Computed values

Y<sub>2</sub>Co<sub>2</sub>In intermetallic [P4/mbm] by DFT-LDA (remark: doubtful) → net magnetic moment μ 0.08 Bohr magnetons per atom
Ir<sub>2</sub>CoZn intermetallic, (110) thin film, approx. thickness 8 Å, Ni instead of the outermost Co by DFT-LDA → net magnetic moment μ 0.17 Bohr magnetons per atom
Pt2PdNi3 [P3m1], (11-20) surface, 5.3 Å film by HSE → net magnetic moment μ 0.70 Bohr magnetons per atom
FePt<sub>3</sub> intermetallic [P6<sub>3</sub>/mmc], (0001) slab, 8.9-Å-thick slab by TASK → net magnetic moment μ 1.24 Bohr magnetons per atom
Fe<sub>3</sub>Pt<sub>2</sub>Ni intermetallic [C2/m], (100) slab, 12.8-Å-thick slab by HSE → net magnetic moment μ 1.88 Bohr magnetons per atom
CaZnGa3, (100) film, about 8 Å thick, with Eu for the outermost Ca by r²SCAN → net magnetic moment μ 0.73 Bohr magnetons per atom
Nb2WVS8 [Pmm2] by r²SCAN+D3(BJ)-ATM (remark: doubtful) → net magnetic moment μ 0.19 Bohr magnetons per atom
RbCo2Se2 [I4/mmm] by AM05 → net magnetic moment μ 0.35 Bohr magnetons per atom
NiCo intermetallic [P2/m] by BEEF-vdW → net magnetic moment μ 1.15 Bohr magnetons per atom; vs measured: Co0.5Ni0.5 (alloy, fcc, Fm-3m): saturation moment per atom = 1.173 μB (298 K)
YFe<sub>2</sub>Ge<sub>2</sub> (yttrium iron germanide) [I4/mmm], (100) slab, 5.9-Å-thick slab by r²SCAN → net magnetic moment μ 0.87 Bohr magnetons per atom
Cs2VF4 [I4/mmm], (001) surface, 14.6 Å film by GGA-PBEsol (remark: not the ground state; doubtful: the k-mesh, or the interpolation on it, may be too coarse) → net magnetic moment μ 0.42 Bohr magnetons per atom
MnNi<sub>5</sub> intermetallic [Cmmm] by GGA-PBEsol → net magnetic moment μ 0.99 Bohr magnetons per atom